Calculated properties

Crystal, Symmetry, Case, Method, Remark, Result
Hf3TiN4, Pm-3m, "Nb substituting for Ti, 1 in 4", DFT-PBEsol, doubtful, density of states within about 0.4 eV of the Fermi level 0.350 states/eV per atom
LiMg2Pt, "Fm-3m, #225", "neutral platinum vacancy, 32-atom supercell", optB88-vdW, -, density of states within about 0.4 eV of the Fermi level 0.340 states/eV per atom
rock-salt ZrC, -, -, LDA (VWN), -, density of states within about 0.4 eV of the Fermi level 0.167 states/eV per atom
TiAs (11-20) surface, "P6_3/mmc, #194", d_slab = 5.4 Å, DFT-PBEsol, -, density of states within about 0.4 eV of the Fermi level 0.731 states/eV per atom
WB, "C2/c, #15", "neutral boron vacancy, 32-atom supercell", DFT-PBE, -, density of states within about 0.4 eV of the Fermi level 0.335 states/eV per atom
Al, "Fm-3m, #225", -, DFT (r2SCAN), -, density of states within about 0.4 eV of the Fermi level 0.380 states/eV per atom
In3GaSb4, "R3m, #160", "neutral indium vacancy (site 1 of 3), 32-atom supercell", optB88-vdW, -, density of states within about 0.4 eV of the Fermi level 0.327 states/eV per atom
TiZrCN, "R3m, #160", -, DFT-PBEsol, -, density of states within about 0.4 eV of the Fermi level 0.294 states/eV per atom
NbO2, "C2/m, #12", -, DFT-PBE, -, density of states within about 0.4 eV of the Fermi level 0.309 states/eV per atom
SnSi3Ge4, "P3m1, #156", -, DFT (LDA), -, density of states within about 0.4 eV of the Fermi level 0.084 states/eV per atom
rock-salt VC, -, -, DFT (r2SCAN), -, density of states within about 0.4 eV of the Fermi level 0.550 states/eV per atom
Mo2GeSi3, "Amm2, #38", "indium incorporated on the silicon sublattice (next to 3 Ge, 5 Mo and 2 Si), 16.7% In-doped", DFT-PBEsol, -, density of states within about 0.4 eV of the Fermi level 0.268 states/eV per atom
rhombohedral Sb, "R-3m, #166", -, DFT-PBE, -, density of states within about 0.4 eV of the Fermi level 0.185 states/eV per atom
FeCoB, "Fmmm, #69", "carbon incorporated on the boron sublattice, 25% C-doped", AM05, -, density of states within about 0.4 eV of the Fermi level 0.866 states/eV per atom; spin polarisation near the Fermi level -39.58 %; net spin moment of the cell 12.4 μB; largest spin moment on one atom 2.014 μB
Cu3Ti-type Cu3Sn, -, "bismuth incorporated on the tin sublattice, 25% Bi-doped", rSCAN, -, density of states within about 0.4 eV of the Fermi level 0.241 states/eV per atom
LuCoMnSi2, "I-4m2, #119", -, DFT (r2SCAN), -, density of states within about 0.4 eV of the Fermi level 0.529 states/eV per atom; spin polarisation near the Fermi level 20.26 %; largest spin moment on one atom 2.806 μB
HfZrTiN3, "Imm2, #44", -, DFT-PBE, -, density of states within about 0.4 eV of the Fermi level 0.385 states/eV per atom
NbWMo, "P3m1, #156", "silver incorporated on the molybdenum sublattice, 16.7% Ag-doped", DFT (r2SCAN), -, density of states within about 0.4 eV of the Fermi level 0.632 states/eV per atom
Hf2Al, "I4/mcm, #140", -, DFT (LDA), -, density of states within about 0.4 eV of the Fermi level 0.993 states/eV per atom
W3VS8, "P-6m2, #187", "bismuth incorporated on the tungsten sublattice (site 2 of 2), 11.1% Bi-doped", PBE+D3(BJ), -, density of states within about 0.4 eV of the Fermi level 0.241 states/eV per atom; spin polarisation near the Fermi level -18.44 %; net spin moment of the cell 2.238 μB; largest spin moment on one atom 0.719 μB
Sn3Sb2As, "Immm, #71", -, DFT (LDA), -, density of states within about 0.4 eV of the Fermi level 0.431 states/eV per atom; highest zone-centre vibration of the computed cell 134.1 cm⁻¹; energy of mixing from SnAs and SnSb in the Fm-3m structure 16.80 meV/atom
ZrTiN2, "R-3m, #166", "neutral titanium vacancy, 28-atom supercell", DFT-PBEsol, -, density of states within about 0.4 eV of the Fermi level 0.290 states/eV per atom
MoSi2-type Ti2Zn, -, "neutral titanium vacancy, 27-atom supercell", DFT-PBE, -, density of states within about 0.4 eV of the Fermi level 0.968 states/eV per atom
WTaSeTe3, Pm, -, DFT (r2SCAN), -, density of states within about 0.4 eV of the Fermi level 0.386 states/eV per atom